Calculated properties

| Formula | Space group | Case | Functional | Remark | Mean electron effective mass [m_e] | experimental value |
|---|---|---|---|---|---|---|
| MgScInSiO6 | R3 | on the lattice of MgAlInSiO6 | HSE06 | - | 0.46 | - |
| ZnSnSSe | P6₃mc, no. 186 | -0.5% (0001) biaxial strain | GLLB-SC | - | 0.47 | - |
| Sr2NbIrO6 | Fm-3m | - | HSE06 | doubtful | 0.37 | - |
| C₆H₁₄O₅ | C2, no. 5 | at a pressure of 3 GPa | HSE06+D3 | - | 2.94 | - |
| C7H5P | Pc | +1% uniaxial strain along [010], other dimensions held | r2SCAN+D3(BJ) | - | 2.15 | - |
| Al2Ga3N3As2 | C2 | +1.5% biaxial strain in the (001) plane | HSE06 | - | 0.15 | - |
| MgCdZn4Se6 | P3m1 | - | WC | - | 0.10 | - |
| Cs2Cu2Cd2Se3S | Cm | +0.75% uniaxial strain along [100] | r²SCAN | - | 0.31 | - |
| Pb₇STe₆ | C2/m, no. 12 | - | PBEsol | doubtful | 0.12 | - |
| hexagonal WO3 | P6/mmm | +2% biaxial strain in the (11-20) plane | MS-PBEl | - | 0.26 | unstrained WO3 (P21/c): electron mass 0.9 m_e (298 K, approximate value) |
| Ga4Al3As7 | P1 | - | mBJ | - | 0.12 | - |
| silica | Ama2, no. 40 | - | TASK | - | 0.58 | SiO2 (amorphous): electron mass 0.5 m_e (film, tunnelling effective mass, thermally grown thin oxide, Fowler-Nordheim tunnelling) |
| Ca₂BiNbO₆ | C2/m, no. 12 | -1% [010] uniaxial strain | r²SCAN | - | 0.50 | - |
| Cd₂Ge₂Sb₃P | C2, no. 5 | - | HSE06 | - | 0.03 | - |
| mercurous iodide | I4/mmm, no. 139 | at a pressure of 0.5 GPa | LDA | - | 0.19 | - |
| C₁₀H₁₀FeN₄O₁₀ | P-1, no. 2 | at a pressure of 1.5 GPa | rVV10 | doubtful: the gap is so narrow that the bands may be inverted | 5.01 | - |
| AgHg2GaS2Se2 | Cm | - | LMBJ | - | 0.18 | - |
| C₄H₈N₁₀O₈ | P-1, no. 2 | -3% (001) biaxial strain | rVV10 | doubtful | 5.15 | - |
| delafossite CuScO2 | R-3m | - | r²SCAN | - | 0.69 | - |
| barium titanate | Amm2, no. 38 | - | MGGAC | - | 0.79 | BaTiO3 (phase not stated): electron mass 10 m_e (smallest effective mass, slightly oxygen-deficient) |
| KLa₂NbO₆ | R3, no. 146 | - | TASK | doubtful | 4.34 | - |
| manganese sulfide | P4₂/mnm, no. 136 | at a pressure of 2.5 GPa | PBEsol | doubtful | 1.58 | - |
| PbBeZn₂Se₄ | P3m1, no. 156 | - | r²SCAN | - | 0.97 | - |
| C₈H₆N₂O₂S₄ | P-1, no. 2 | - | rVV10 | - | 0.92 | - |
| CsLiTeBr4Cl2 | C2 | - | PBEsol | - | 1.47 | - |
| KLiCdO₂ | C2/m, no. 12 | - | PBEsol | - | 0.37 | - |
| Mg₆TiSe₈ | Fm-3m, no. 225 | - | PBEsol | - | 1.02 | - |
| BaTa2S6 | C2/m | +2% biaxial strain in the (100) plane | HSE06 | - | 0.75 | - |
| Li₂GeBr₄ | I4/mmm, no. 139 | - | rev-vdW-DF2 | - | 0.19 | - |
| RbCaCO3F | P-6m2 | - | PBEsol | - | 0.56 | - |
| C₁₆H₆S₆ | C2/c, no. 15 | at a pressure of 1 GPa | rVV10 | doubtful | 2.48 | - |
| LiVSe₂ | R3m, no. 160 | +0.75% (0001) biaxial strain | HSE06 | - | 0.61 | - |